DFT results

Formula	Symmetry	System	Method	Remark	Specific surface energy [J/m²]	expt.
Fe2GaN	P21	(100) surface, 12.2 Å film	DFT-PBEsol	-	0.97	-
(001) tetragonal MgNbO₆Ta surface	P4̄2₁m, no. 113	9.2-Å-thick slab	DFT (r2SCAN)	-	2.15	-
(001) rutile vanadium(IV) oxide surface	-	5.6-Å-thick slab	DFT-PBEsol	-	1.25	-
(100) tetragonal As₂CuNiSr surface	I4̄m2, no. 119	4.1-Å-thick slab	DFT-PBEsol	-	0.88	-
(100) orthorhombic CGeSi₂ surface	Pmn2₁, no. 31	6.5-Å-thick slab	DFT-PBE	doubtful: it includes the strain energy of another functional's geometry	0.67	-
(100) tetragonal Be₂CaGe₂ surface	P4/nmm, no. 129	10.1-Å-thick slab	DFT (LDA)	doubtful: it includes the strain energy of another functional's geometry	1.18	-
Au	Fm-3m	(111) surface, 12.0 Å film	PET-OMat-S (machine-learned potential)	-	0.63	Au (Fm-3m): mean surface energy = 1.4 J/m² (solid-vapor)
gamma-TiCu	P4/nmm	(001) surface, 17.5 Å film	DFT (LDA)	doubtful: it includes the strain energy of another functional's geometry	2.85	-